1. GeYSbTe<sub>4</sub>, nanosheet: DFT-PBEsol mean nearest-neighbour (NN) spacing 2.930 Å, vertical distance between the top and bottom atoms 11.26 Å, lattice parameter a 4.164 Å, average Y-site bond length (6 nearest neighbors) 3.041 Å
2. Li2AlBZrO6 [R3m]: DFT-PBE mean nearest-neighbour (NN) spacing 1.731 Å
3. SnSO<sub>4</sub>, nanosheet, ε<sub>biax</sub> = +0.5% in plane: DFT-PBEsol mean nearest-neighbour (NN) spacing 1.603 Å, vertical distance between the top and bottom atoms 4.800 Å, shortest Sn–neighbor distance in the first coordination shell 2.177 Å, longest Sn–neighbour distance in the first coordination sphere 2.185 Å
4. monoclinic PbHgBa [C2/m], +4.5% biaxial (001) strain at constant perpendicular cell length: DFT (r2SCAN) mean nearest-neighbour (NN) spacing 3.266 Å, shortest Pb–neighbor distance in the first coordination shell 3.155 Å, longest Pb–neighbour distance in the first coordination sphere 3.388 Å
5. MnAl4 [Im-3m], on the lattice of MnGa4: DFT-PBE mean nearest-neighbour (NN) spacing 2.427 Å, average Al-site bond length (2 nearest neighbors) 2.427 Å
6. MgSnO<sub>2</sub>, nanosheet: DFT-PBE mean nearest-neighbour (NN) spacing 2.066 Å, vertical distance between the top and bottom atoms 1.476 Å, lattice parameter a 3.936 Å, average Mg-site bond length (4 nearest neighbors) 1.999 Å
7. ordered Ba₀.₅Sr₀.₅TiO₃ [P4/mmm, no. 123], constrained to the BaSrHf₂O₆ lattice: DFT-PBEsol mean nearest-neighbour (NN) spacing 2.217 Å, average Ti-site bond length (6 nearest neighbors) 2.060 Å
8. tetragonal Nb<sub>4</sub>N<sub>3</sub>, +3% biaxial (001) strain at constant perpendicular cell length: DFT-PBEsol mean nearest-neighbour (NN) spacing 2.151 Å, shortest Nb–neighbor distance in the first coordination shell 2.143 Å, longest Nb–neighbour distance in the first coordination sphere 2.242 Å
9. Ti2GeSi3 [C2], +0.75% shear strain between [100] and [010]: DFT-PBE mean nearest-neighbour (NN) spacing 2.569 Å, shortest Ge–neighbor distance in the first coordination shell 2.573 Å, longest Ge–neighbour distance in the first coordination sphere 2.839 Å
10. tetragonal YGe<sub>2</sub>TaO<sub>8</sub> [I-4m2], in the YSi<sub>2</sub>TaO<sub>8</sub> lattice: DFT-PBE mean nearest-neighbour (NN) spacing 1.792 Å, average Ge-site bond length (4 nearest neighbors) 1.727 Å
11. orthorhombic Zr<sub>2</sub>HfSiO<sub>8</sub> [Amm2], in the HfZr<sub>2</sub>TiO<sub>8</sub> lattice: DFT-PBEsol mean nearest-neighbour (NN) spacing 1.940 Å, average Si-site bond length (4 nearest neighbors) 1.855 Å
12. Na2Al2SiSb [P4mm], on the lattice of Na2Al2SiGe: DFT-PBE mean nearest-neighbour (NN) spacing 2.741 Å, average Sb-site bond length (4 nearest neighbors) 2.804 Å
13. orthorhombic CuAgO [Cmme], +2% [001] uniaxial strain, lateral dimensions fixed: DFT-PBEsol mean nearest-neighbour (NN) spacing 1.915 Å, shortest Cu–neighbor distance in the first coordination shell 1.814 Å, longest Cu–neighbour distance in the first coordination sphere 1.814 Å
14. RuWN2 [R-3m], on the lattice of TiWN2: DFT-PBEsol mean nearest-neighbour (NN) spacing 2.123 Å, average Ru-site bond length (6 nearest neighbors) 2.118 Å
15. cubic IrKNa<sub>2</sub>F<sub>6</sub> [Fm-3m], in the Na<sub>2</sub>KAlF<sub>6</sub> lattice: DFT-PBEsol mean nearest-neighbour (NN) spacing 2.198 Å, average Ir-site bond length (6 nearest neighbors) 1.963 Å
16. Hf2ZrTiO8 [P-42m], +2.4% biaxial strain in the (001) plane, other dimensions held: DFT (r2SCAN) mean nearest-neighbour (NN) spacing 2.014 Å, shortest Zr–neighbor distance in the first coordination shell 2.110 Å, longest Zr–neighbour distance in the first coordination sphere 2.397 Å
17. cubic NiSi<sub>2</sub> [Fm-3m], +3% biaxial (111) strain at constant perpendicular cell length: DFT-PBE mean nearest-neighbour (NN) spacing 2.381 Å, shortest Ni–neighbor distance in the first coordination shell 2.381 Å, longest Ni–neighbour distance in the first coordination sphere 2.413 Å
18. orthorhombic Al<sub>2</sub>In<sub>3</sub>P<sub>2</sub>Sb<sub>3</sub> [Imm2], in the In<sub>3</sub>Al<sub>2</sub>As<sub>2</sub>Sb<sub>3</sub> lattice: DFT-PBE mean nearest-neighbour (NN) spacing 2.675 Å, average P-site bond length (4 nearest neighbors) 2.593 Å
19. AuGaSSe [P3m1], on the lattice of AuAlSSe: PBE+D3(BJ) mean nearest-neighbour (NN) spacing 2.371 Å
20. tetragonal CdSnPbSe<sub>3</sub> [I4mm], in the PbSnCdS<sub>3</sub> lattice: DFT-PBEsol mean nearest-neighbour (NN) spacing 2.743 Å, average Se-site bond length (6 nearest neighbors) 2.860 Å
21. cubic NiRhRuCu [F-43m], in the CuRuCoNi lattice: DFT-PBEsol mean nearest-neighbour (NN) spacing 2.477 Å, average Rh-site bond length (8 nearest neighbors) 2.477 Å
22. HfSnS4 [P21/m], on the lattice of HfTiS4: DFT-PBEsol mean nearest-neighbour (NN) spacing 2.521 Å, average Sn-site bond length (7 nearest neighbors) 2.608 Å
23. trigonal WNbS<sub>3</sub>Te [P3m1], -3% biaxial (0001) strain at constant perpendicular cell length: PBE+D3(BJ) mean nearest-neighbour (NN) spacing 2.488 Å, shortest Te–neighbor distance in the first coordination shell 2.884 Å, longest Te–neighbour distance in the first coordination sphere 2.884 Å
24. monoclinic Mo<sub>3</sub>WO<sub>12</sub> [Pm], +3.6% shear, axes [100] and [001]: rev-vdW-DF2 mean nearest-neighbour (NN) spacing 1.778 Å, shortest O–neighbor distance in the first coordination shell 1.680 Å, longest O–neighbour distance in the first coordination sphere 1.955 Å
25. TiMn2 [P63/mmc], +2% biaxial strain in the (0001) plane, other dimensions held: DFT-PBE mean nearest-neighbour (NN) spacing 2.497 Å, shortest Ti–neighbor distance in the first coordination shell 2.786 Å, longest Ti–neighbour distance in the first coordination sphere 2.951 Å
26. NaCl-type CdTe, in the HgTe lattice: DFT-PBE mean nearest-neighbour (NN) spacing 3.070 Å, average Cd-site bond length (6 nearest neighbors) 3.070 Å
27. BiSb<sub>3</sub>S<sub>6</sub>, nanosheet: DFT-PBEsol mean nearest-neighbour (NN) spacing 2.652 Å, vertical distance between the top and bottom atoms 6.523 Å, lattice parameter a 3.888 Å, unit cell dimension b 6.794 Å, mean first-shell distance ⟨R⟩ for the S site 2.783 Å
28. rhombohedral HfLi<sub>8</sub>O<sub>6</sub> [R-3], +3% [0001] uniaxial strain, lateral dimensions fixed: DFT-PBE mean nearest-neighbour (NN) spacing 1.956 Å, shortest Li–neighbor distance in the first coordination shell 1.910 Å, longest Li–neighbour distance in the first coordination sphere 2.148 Å
29. NiO, sheet, +1.2% uniaxial strain in its plane, at right angles to a shortest lattice vector: DFT-PBEsol mean nearest-neighbour (NN) spacing 1.877 Å, vertical distance between the top and bottom atoms 0.035 Å, shortest O–neighbor distance in the first coordination shell 1.877 Å, longest O–neighbour distance in the first coordination sphere 1.910 Å, in-plane strain perpendicular to the loading direction -0.533 %
30. cubic PbSiO<sub>3</sub> [Pm-3m], +4.5% shear, axes [001] and [110]: DFT-PBEsol mean nearest-neighbour (NN) spacing 2.001 Å, shortest O–neighbor distance in the first coordination shell 1.856 Å, longest O–neighbour distance in the first coordination sphere 1.856 Å
31. monoclinic Ge<sub>4</sub>SSe<sub>3</sub> [Pm], +3.6% biaxial (001) strain at constant perpendicular cell length: rev-vdW-DF2 mean nearest-neighbour (NN) spacing 2.545 Å, shortest Se–neighbor distance in the first coordination shell 2.573 Å, longest Se–neighbour distance in the first coordination sphere 2.638 Å
32. zinc-blende SiGe [F-43m], -2.25% biaxial strain in the (001) plane, other dimensions held: DFT-PBEsol mean nearest-neighbour (NN) spacing 2.370 Å, shortest Ge–neighbor distance in the first coordination shell 2.370 Å, longest Ge–neighbour distance in the first coordination sphere 2.370 Å